With r²SCAN, we obtain for In7P4As3 in Cm a calculated electronic band gap of 0.68 eV.
Calculations on rock-salt KF (+1% uniaxial strain along [001]) with PBE+D3(BJ) yield an E(ε) − E(0) of 0.373 meV/atom and an axial stress under uniaxial loading (tensile positive) of 0.616 GPa.
Calculations on Fe13Mn3 intermetallic in P4/mmm with PET-OMat-S (machine-learned potential) yield a lowest optical phonon frequency at Γ (imaginary shown as negative) of 154.8 cm-1.
With PBE+D3, we obtain for theta-Al2O3 in C2/m (-1% biaxial strain in the (001) plane) a direction-averaged hole mass mh (harmonic mean) of 3.896 m_0.